First-principles data

formula; symmetry; expt.; functional; remark; result
As2CaGa2O7; R32, #155; -; OFR2; -; hole mass (harmonic mean over directions) 2.840 m_e
CdHg2Te5Zn2; R3m, #160; -; r2SCAN; -; hole mass (harmonic mean over directions) 0.108 m_e
Cs2Pb2STe2; C2/m, #12; -; r2SCAN; -; hole mass (harmonic mean over directions) 1.210 m_e
Sc2OSeF2; R-3m; -; PBEsol; -; "hole mass (harmonic mean over directions) 0.629 m_e; shear modulus (Hill average) 54.49 GPa; Young's modulus (Hill average) 143.4 GPa; elastic constant C11 197.9 GPa; elastic constant C12 123.4 GPa"
GeMg2PSb3Si; P1, #1; -; HSEsol; -; hole mass (harmonic mean over directions) 0.217 m_e
BaSr3Ge2Se8; Pm; -; LDA; -; hole mass (harmonic mean over directions) 0.417 m_e
Ba2AgN; R3m; -; PBEsol; -; "hole mass (harmonic mean over directions) 0.716 m_e; shear modulus (Hill average) 13.86 GPa; Young's modulus (Hill average) 36.63 GPa; elastic constant C11 46.85 GPa; elastic constant C12 29.37 GPa"
KHClI; Pm; -; PBEsol+D3(BJ); doubtful; hole mass (harmonic mean over directions) 1.264 m_e
HSbSi; P3m1, #156; -; PBEsol+D3(BJ); doubtful: it relaxed to a cell whose proportions differ from the given one's by over 8%; hole mass (harmonic mean over directions) 1.278 m_e
CdZnGa4O8; R3m; -; PBEsol; doubtful; hole mass (harmonic mean over directions) 2.138 m_e
barium molybdate(VI) (BaMoO4); Cmcm, #63; -; LDA; doubtful; hole mass (harmonic mean over directions) 5.834 m_e
MgHg2TeSSe; P21; -; PBEsol; -; "hole mass (harmonic mean over directions) 0.117 m_e; shear modulus (Hill average) 14.01 GPa; Young's modulus (Hill average) 38.31 GPa; Poisson's ratio (Hill average) 0.367; longitudinal speed of sound in a polycrystal 3.213 km/s"
FrHgLiSeTe; C222_1, #20; -; mBEEF; -; "hole mass (harmonic mean over directions) 0.463 m_e; energy of mixing from FrLiHgSe2 and FrLiHgTe2 in the I-4m2 structure 5.958 meV/atom"
Mg2Al2S3Te2; P-3m1; -; PBEsol+D3; -; hole mass (harmonic mean over directions) 0.354 m_e
AlInN3Sc; P3m1, #156; -; MS-B86bl; -; hole mass (harmonic mean over directions) 0.676 m_e
BrCaNSr; P2/m, #10; -; PBEsol; doubtful; hole mass (harmonic mean over directions) 2.048 m_e
C3Cd2N6Zn; C2/m, #12; -; r2SCAN+D3(BJ)-ATM; doubtful; hole mass (harmonic mean over directions) 0.848 m_e
Ca2MgO3; P-3m1, #164; -; PBEsol; -; "hole mass (harmonic mean over directions) 0.892 m_e; shear modulus (Hill average) 80.92 GPa; Young's modulus (Hill average) 199.9 GPa; elastic constant C11 225.9 GPa; elastic constant C12 79.40 GPa"
CdIn2S4; I-4; CdIn2S4 (Fd-3m): hole mass = 0.3 m_e; PBEsol; -; "hole mass (harmonic mean over directions) 0.399 m_e; shear modulus (Hill average) 16.08 GPa; Young's modulus (Hill average) 40.95 GPa; elastic constant C11 40.52 GPa; elastic constant C12 23.64 GPa; elastic constant C13 24.71 GPa"
barium metaniobate (BaNb2O6); Pbam, #55; -; HISS; doubtful; hole mass (harmonic mean over directions) 1.686 m_e
CsN4RbV2; F-43m, #216; -; PBEsol; doubtful; hole mass (harmonic mean over directions) 0.254 m_e
C3F3LaO9Y2; Amm2, #38; -; LDA; doubtful; hole mass (harmonic mean over directions) 2.174 m_e
MgS2TeZn2; P3m1, #156; -; r2SCAN; -; hole mass (harmonic mean over directions) 0.317 m_e
SSeTe4Zn6; I222, #23; -; r2SCAN; -; hole mass (harmonic mean over directions) 0.344 m_e
Cd2Hg3ZnS6; Cm; -; r2SCAN; -; hole mass (harmonic mean over directions) 0.257 m_e
AlCl6Rb; P1, #1; -; r2SCAN; doubtful; hole mass (harmonic mean over directions) 4.471 m_e
NaSr2AsO; P4/mmm; -; r2SCAN+rVV10; -; hole mass (harmonic mean over directions) 0.223 m_e
CdBe4S2Se3; Imm2; -; PBEsol; doubtful; hole mass (harmonic mean over directions) 0.523 m_e
O2S3Sb2Sr2; C2/m, #12; -; PBEsol; -; "hole mass (harmonic mean over directions) 0.528 m_e; shear modulus (Hill average) 26.41 GPa; Young's modulus (Hill average) 67.20 GPa; Poisson's ratio (Hill average) 0.272; longitudinal speed of sound in a polycrystal 4.219 km/s"
Cd4SbAsBr2; I-4; -; PBEsol; -; "hole mass (harmonic mean over directions) 0.789 m_e; shear modulus (Hill average) 8.23 GPa; Young's modulus (Hill average) 22.73 GPa; elastic constant C11 34.68 GPa; elastic constant C12 29.25 GPa"
GeIn4O14Si3; P1, #1; -; r2SCAN; doubtful: the cell isn't fully relaxed; "hole mass (harmonic mean over directions) 2.247 m_e; highest zone-centre vibration of the computed cell 1173 cm⁻¹; energy of mixing from In2Si2O7 and In2Ge2O7 in the P21/c structure 4.118 meV/atom"
AsBi3S3Te3; Pm, #6; -; r2SCAN+D3(BJ); -; hole mass (harmonic mean over directions) 0.241 m_e